First-principles data

compound, system, functional, remark, result
"a-HfO2 surface terminated by OH (6.7 nm⁻²), with Ru(PhEt)(Et-chd) anchored through Ru to the O of a surface O-H group whose H has moved to the Et-chd ligand", "reaction Ru(PhEt)(Et-chd·H)* + H2 → Ru(Et-chd·H)(H2)* + PhEt (with further changes of bonds), 1.19 nm² cell, gas at 10 Pa", transition-state theory on optB88-vdW//r2SCAN+rVV10, not checked against measurements; a lower path may exist; one patch of a glass that a learned potential made; other bonds change too; the precursor's own reaction is doubtful; the saddle covers only part of the step; with estimated vibrations, "log10 of the net rate per site in s⁻¹, ignoring competing reactions (150 °C) -10.2; log10 of the net rate per site in s⁻¹, ignoring competing reactions (250 °C) -7.7; log10 of the net rate per site in s⁻¹, ignoring competing reactions (350 °C) -6.0; log10 of the net rate per site in s⁻¹, ignoring competing reactions (450 °C) -4.7"
"Mo(110), with half a layer of O in threefold hollows (2×1)", "reaction HfCp(NMe2)3 → C11H22HfN3* + H* (by C-H scission, on the surface's metal atoms; HfCp(NMe2)3 = (cyclopentadienyl)tris(dimethylamido)hafnium), 1.12 nm² cell, gas at 10 Pa", transition-state theory on optB88-vdW//r2SCAN+rVV10, r2SCAN+rVV10 missed its lab check on sticking probabilities; a lower path may exist; assumes that the H is carried off; crowded by its periodic images; other bonds change too; with estimated vibrations, "log10 of the net rate per site in s⁻¹, ignoring competing reactions (150 °C) 4.1; log10 of the net rate per site in s⁻¹, ignoring competing reactions (250 °C) 4.1; log10 of the net rate per site in s⁻¹, ignoring competing reactions (350 °C) 3.7; log10 of the net rate per site in s⁻¹, ignoring competing reactions (450 °C) 2.9"
"Si0.5Ge0.5(100), with OH on each dimer's Si and H on its Ge, on alternate sides of the row", "reaction O-[C3H9Si]* + Ru(EtCp)2 → O-Ru(EtCp)* + [C3H9Si]EtCp (Ru(EtCp)2 = bis(ethylcyclopentadienyl)ruthenium) at a full inhibitor layer of (dimethylamino)trimethylsilane (bound by SiMe3(NMe2) + H* → SiC3H9* + C2H7N; 3.3 per nm²), 1.22 nm² cell, gas at 10 Pa", transition-state theory on optB88-vdW//r2SCAN+rVV10, "not checked against measurements; from a constrained structure, not a true saddle; one random arrangement of the alloy; the final products' energy is unknown; with estimated vibrations", "log10 of the net rate per site in s⁻¹, ignoring competing reactions (150 °C) -70.6; log10 of the net rate per site in s⁻¹, ignoring competing reactions (250 °C) -57.3; log10 of the net rate per site in s⁻¹, ignoring competing reactions (350 °C) -48.2"
bare TiN(100) surface, "reaction Si2Cl6 → Si(SiCl3)Cl2* + Cl* at a full inhibitor layer of butanethiol (bound by BuSH → C4H9S* + ½ H2; 5.6 per nm²), less one molecule per cell,, 1.78 nm² cell", r2SCAN+rVV10, "not checked against measurements; a product has no bond to the surface, and might desorb; includes a rearrangement of the surface; other bonds change too; the inhibitors move aside, over an unknown barrier; the reference layer relaxed to a lower form", reaction energy (from the separated reactants to the adsorbed products) -0.02 eV
amorphous SiO2 with 4.1 OH/nm², "reaction Ru(PhEt)(Et-chd) → Ru(PhEt)* + Et-chd (Ru(PhEt)(Et-chd) = (1-ethyl-1,4-cyclohexadiene)(ethylbenzene)ruthenium) at a full inhibitor layer of (dimethylamino)trimethylsilane (bound by SiMe3(NMe2) + H* → SiC3H9* + C2H7N; 2.8 per nm²), less one molecule per cell,, 1.45 nm² cell, gas at 10 Pa", transition-state theory on optB88-vdW//r2SCAN+rVV10, "not checked against measurements; a spectator ligand has slipped on or left its metal; from a constrained structure, not a true saddle; one patch of a glass that a learned potential made; the constraint may raise the top; the slab has a lower form; the true top may be higher; with estimated vibrations", "log10 of the net rate per site in s⁻¹, ignoring competing reactions (150 °C) -21.0; log10 of the net rate per site in s⁻¹, ignoring competing reactions (250 °C) -17.4; log10 of the net rate per site in s⁻¹, ignoring competing reactions (350 °C) -15.0"
bare W(110) slab, "reaction SiMe2(tBu)(NMe2) → SiMe2(tBu)* + NMe2* (SiMe2(tBu)(NMe2) = (tert-butyl)(dimethylamino)dimethylsilane), 1.13 nm² cell", r2SCAN+rVV10, -, Bader charge of the reacting W atom at the transition state 0.35 e; Bader charge of the reacting Si atom at the transition state 2.01 e; Bader charge of the reacting N atom at the transition state -1.21 e
amorphous Si3N4 surface with 4.3 NH2 nm⁻² and 4.3 NH nm⁻², "bis(cyclopentadienyl)dihydridomolybdenum adsorbed on a full inhibitor layer of acetic acid (bound by AcOH + NH2* → C2H3O2* + NH3; 4.3 per nm²), less one molecule per cell,, 1.16 nm² cell", transition-state theory on ωB97M-V//r2SCAN+rVV10, not checked against measurements; one patch of a glass that a learned potential made; the slab has a lower form; with estimated vibrations, Arrhenius activation energy of molecular desorption (250 °C) 0.90 eV; log10 of the rate constant of molecular desorption in s⁻¹ (150 °C) 6.3; log10 of the rate constant of molecular desorption in s⁻¹ (250 °C) 8.4; log10 of the rate constant of molecular desorption in s⁻¹ (350 °C) 9.8
bare Cu(111), "reaction AlEt3 → AlEt2* + Et* (AlEt3 = triethylaluminium) at a full inhibitor layer of aniline (bound by aniline → C6H6N* + ½ H2; 5.4 per nm²), 1.48 nm² cell", optB88-vdW//r2SCAN+rVV10, "not checked against measurements; a structure isn't fully relaxed; a surface atom is drawn up, over an unknown barrier; an inhibitor lifts off the surface, over an unknown barrier; from a constrained structure, not a true saddle; includes a rearrangement of the surface; the inhibitors move aside, over an unknown barrier", "transition-state energy (relative to the separated reactants) 3.18 eV; activation barrier (from the adsorbed state) 3.89 eV; shift of the transition-state energy by the inhibitor (inhibited less uninhibited surface, each at its best site) 4.09 eV"
bare cubic-phase TaN(100) with a distortion, "reaction Ru(dmbd)(CO)3 → RuC9H10O3* (in which its C bonds to the surface's N; Ru(dmbd)(CO)3 = tricarbonyl(2,3-dimethylbutadiene)ruthenium), 1.54 nm² cell, gas at 10 Pa", transition-state theory on rev-vdW-DF2//r2SCAN+rVV10, "this method missed its lab check on sticking probabilities; a structure isn't fully relaxed; includes a rearrangement of the surface; its electronic state is in doubt; the adsorbed molecule has a nearly broken bond; the ideal slab's distortion is peculiar to this cell; the product can fall back, so it assumes a further step that takes 1 s; with estimated vibrations", "log10 of the net rate per site in s⁻¹, ignoring competing reactions (150 °C) -3.5; log10 of the net rate per site in s⁻¹, ignoring competing reactions (250 °C) -2.7; log10 of the net rate per site in s⁻¹, ignoring competing reactions (350 °C) -2.1; log10 of the net rate per site in s⁻¹, ignoring competing reactions (450 °C) -1.8"
wurtzite CoO(0001) with 5.7 bridging OH per nm² (a model of cobalt's native oxide), "tricarbonyl(trimethylenemethane)ruthenium adsorbed on a full inhibitor layer of (dimethylamino)trimethylsilane (bound by SiMe3(NMe2) + H* → SiC3H9* + C2H7N; 2.8 per nm²), less one molecule per cell,, 1.40 nm² cell", r2SCAN+rVV10, not checked against measurements, molecular adsorption energy (negative if bound) -0.84 eV
Si(100)(2×1) saturated with one NH2/H pair per dimer (all NH2 on one side of the row), "reaction Si-H* + Hf(MeCp)2Me(OMe) → Si-Hf(MeCp)2(OMe)* + CH4 (Hf(MeCp)2Me(OMe) = methoxo(methyl)bis(methylcyclopentadienyl)hafnium), 1.18 nm² cell, gas at 10 Pa", transition-state theory on ωB97M-V//r2SCAN+rVV10, r2SCAN+rVV10 missed its lab check on sticking probabilities; crowded by its periodic images; with estimated vibrations, log10 of the rate constant of the reaction from the adsorbed state in s⁻¹ (250 °C) -5.2
"amorphous WO3 slab with a surface OH density of 4.1 per nm², modeling the native oxide on tungsten", "MoCl5 adsorbed on a full inhibitor layer of 3-hexyne (bound by hexyne + H* → C6H11*; 2.7 per nm²), 1.46 nm² cell", transition-state theory on optB88-vdW//r2SCAN+rVV10, not checked against measurements; one patch of a glass that a learned potential made; with estimated vibrations, Arrhenius activation energy of molecular desorption (400 °C) 0.81 eV; log10 of the rate constant of molecular desorption in s⁻¹ (250 °C) 8.7; log10 of the rate constant of molecular desorption in s⁻¹ (400 °C) 10.5; log10 of the rate constant of molecular desorption in s⁻¹ (550 °C) 11.6
bare Pt(111), "reaction C5H4N* + H2 → pyridine + H* at a full inhibitor layer of pyridine (bound by pyridine → C5H4N* + ½ H2; 4.2 per nm²), 1.67 nm² cell", rev-vdW-DF2//r2SCAN+rVV10, r2SCAN+rVV10 missed its lab check on layers' densities and losses, desorption energy of the gaseous product 0.92 eV
"Cp2MoH2-exposed amorphous TiO2 (4.1 OH·nm⁻²) carrying O-MoH(C5H5)2* from reaction with O-H*, with H2 released", "reaction MoH(C5H5)2* + H2 → MoH2(C5H5)* + CpH, 1.46 nm² cell", r2SCAN+rVV10, one patch of a glass that a learned potential made; the reference surface relaxed to a lower form; the surface rearranged as it relaxed, length of the new Mo-H bond in the product 1.67 Å
"disordered RuO2 layer on Ru(0001), with 3.8 OH per nm² (a model of ruthenium's native oxide)", "bis(ethylcyclopentadienyl)ruthenium adsorbed on a full inhibitor layer of butylphosphonic acid (bound by BuPO3H2 + OH* → PC4H10O3* + H2O; 3.8 per nm²), less one molecule per cell,, 1.57 nm² cell", transition-state theory on rev-vdW-DF2//r2SCAN+rVV10, not checked against measurements; its electronic state is in doubt; one patch of a glass that a learned potential made; the reference layer relaxed to a lower form; with estimated vibrations, Arrhenius activation energy of molecular desorption (250 °C) 0.67 eV; log10 of the rate constant of molecular desorption in s⁻¹ (150 °C) 10.3; log10 of the rate constant of molecular desorption in s⁻¹ (250 °C) 11.8; log10 of the rate constant of molecular desorption in s⁻¹ (350 °C) 12.8